Al2Ga5InSe8 [P3m1, no. 156], chlorine substitutional on selenium (Cl_{Se}) (site 2 of 8), doped with 4.17% chlorine | r²SCAN+D4 (remark: doubtful) | net spin magnetization integrated over the cell: 0.499 μ_B | maximum atom-resolved spin moment: 0.040 μ_B
VMoSeTe3 [P3m1, no. 156], bromine substitutional on tellurium (Br_{Te}) (site 1 of 3), 1 of 12 replaced | HSE06 | net spin magnetization integrated over the cell: 5.045 μ_B | maximum atom-resolved spin moment: 1.567 μ_B
In3GaSe4 [P3m1], Sn substituting for Ga, 1 in 4 | PBE+D3(BJ) (remark: doubtful: the moment doesn't fit the electron count, so bands are partly filled on this k-mesh) | net spin magnetization integrated over the cell: 0.556 μ_B | maximum atom-resolved spin moment: 0.077 μ_B
manganese silicon nitride (MnSiN2) [Pna21, no. 33], bismuth substitutional on silicon (Bi_{Si}), 1 of 8 replaced | GGA-PBEsol | net spin magnetization integrated over the cell: 1 μ_B | maximum atom-resolved spin moment: 4.031 μ_B